Simulation summary

Calculations on the reaction O-SiH(NMe2)2* + H → O-Si(NMe2)2* + H2 (hydrogen abstraction by a radical; following O-H* + SiH(NMe2)3 → O-SiH(NMe2)2* + HNMe2; the grafted Si is bonded to one O of the surface) on hydroxylated (101) surface of α-cristobalite SiO₂, 4.9 OH nm⁻², all single silanols (lateral cell area of 1.63 nm²) with r2SCAN+rVV10 yield a d(H–H) at the TS (bond formed) of 1.22 angstrom, a TS bond length of the Si–H bond that is cleaved of 1.58 angstrom and a minimum possible magnitude of the imaginary frequency at the saddle point of 583 cm^-1.
Calculations on pseudomorphic Re on Cu(100) with rev-vdW-DF2 (remark: the same calculation in r2SCAN+rVV10 missed its lab check on wetting; a stack has a lower form in a 2×2 cell) yield a differential formation energy per atom of monolayer 1, unstrained bulk metal reference (wetting if negative) of 1.23 eV, a formation energy per atom of monolayer 2 relative to the unstrained bulk metal of 0.78 eV, a formation energy per atom of monolayer 3 relative to the unstrained bulk metal of 0.23 eV, a formation energy of the first monolayer per unit area, from the bulk metal and the bare substrate of 3.03 J m⁻², an Eb per atom at 1 ML vs. free atoms (positive = bound) of 6.85 eV and an energy per atom to bury the first monolayer beneath the top substrate layer of -0.38 eV.
Calculations on V_O in amorphous In-Ga-Zn-O (In:Ga:Zn = 10:1:1 at. ratio) (S5 (177-atom structural model)) with r2SCAN + transition-state theory (remark: a learned potential made the glass; not checked against measurements) yield an activation energy of the defect diffusion coefficient, charge +2, 100–400 °C of 1.23 eV and a log₁₀(D₀ / cm² s⁻¹) for charge state +2, 100–400 °C of -2.9.
With RPBE on r2SCAN geometries, we obtain for substitutional Hf solute on the Ir site at a coherent (111) twin boundary in iridium (Fm3̄m) (remark: not checked against measurements; the reference site may not be converged) an E_seg at the site nearest the fault plane, negative for binding of -0.094 eV and a ΔE_seg (most favorable site near the fault, negative = segregation favored) of -0.159 eV.
Calculations on the aqueous half-reaction [Ru(H2O)6]³⁺ + e⁻ ⇌ [Ru(H2O)6]²⁺ with PBE0-D3(BJ)/SMD//B3LYP-D4 with no outer waters and a literature proton hydration energy (remark: the same calculation in ωB97M-V/SMD missed its lab check; the method's mean absolute error on like measurements is 0.38 V) yield a standard potential E° vs. SHE of 0.78 V.
With rev-vdW-DF2//r2SCAN+rVV10, we obtain for the reaction N-H* + MoCl5 → N-MoCl4* + HCl at a full inhibitor layer of CF3COOH (bound by CF3COOH + NH2* → C2O2F3* + NH3; 3.4 per nm²) on a-Si₃N₄ with 4.3 NH₂/nm² and 4.3 NH/nm² (slab cell with a surface area of 1.16 nm²) (remark: not checked against measurements; its edge-sharing tetrahedra may be unusually reactive; one patch of a glass that a learned potential made; the slab has a lower form) a transition-state energy relative to the separated reactants of 1.63 eV, a barrier height measured from the adsorbed state of 2.13 eV, a ΔE‡ shift of the TS level by the inhibitor (inhibited − uninhibited, best site on each) of 2.46 eV, an E(adsorbed products) − E(separated reactants) of -0.12 eV and an energy of the separated products relative to the separated reactants of 0.07 eV.
Calculations on an N atom (in C6H18HfN3; bonded to 2 C and Hf, and to Mo of the surface; one of 2 alike) of the adsorbed product of the step Hf(NMe2)4 → Hf(NMe2)3* + NMe2* on bare Mo(110) (coverage 0.89 per nm²) with PBEsol ΔSCF on r2SCAN+rVV10 geometries (remark: not checked against measurements; the product may have lower forms) yield a work-function-corrected N 1s BE shift (adsorbate-free surface Φ added) relative to N bonded to 2 C and Hf in gas-phase TDMAHf of 0.43 eV.
With HISS, we obtain for missing O atom with 2 H atoms added, near the boundary of amorphous HfO₂ on amorphous In₂O₃ (depth in a-HfO₂ = 0.0 Å, relative to interface 1) (remark: one site in one model; the glass itself may hold the carrier; the passivant doesn't stay bonded at the defect; a nearby site is lower; a lower state of another sort isn't counted; its depth differs with its charge; the same calculation in HSE06 missed its lab check) a (+4/+2) charge transition level above the a-In₂O₃ VBM of 2.90 eV.
With scalar-relativistic ωB97M-V, we obtain for an isolated pair of neutral Ru and Cs atoms (lowest electronic state found, head-on collision, by centre-of-mass energy) (remark: not checked against measurements) a closest-approach distance at 1000 eV of 0.718 angstrom and a closest-approach distance at 3000 eV of 0.518 angstrom.
Calculations on (Sb, N)-codoped TiO₂ in the α-PbO₂ structure (1 Sb_Ti + 1 N_O in 8 f.u.) (space group P1, fully optimized lattice, most stable atomic arrangement found) with r2SCAN+rVV10 (remark: not checked against measurements; the α-PbO2-type cell's phonons weren't tested) yield an average length of the bonds to titanium of 1.947 angstrom, an ECoN(Ti) of 5.5, an average length of the bonds to antimony of 1.998 angstrom and an ECoN(Sb) of 6.
With ωB97M-V/SMD//B3LYP-D4 with 12 explicit outer waters, we obtain for the [PtCl₅(OH)]²⁻ dianion in the aqueous phase (singlet with an octahedral ligand arrangement) a Σq_IAO(outer H2O) of -0.38 e.
With B3LYP-D4/C-PCM, we obtain for the intermediate in the aqueous cleavage of the Si-Cl bond of SiCl(OH)2-Cl by F⁻ (3 further explicit waters, etchant at 1 mol/L, associative path; at this point: adduct) a Si–Cl distance to the leaving group of 2.346 angstrom, an interatomic distance between Si and F in the new bond of 1.626 angstrom and an angle between the newly formed bond and the leaving-group bond of 87 deg.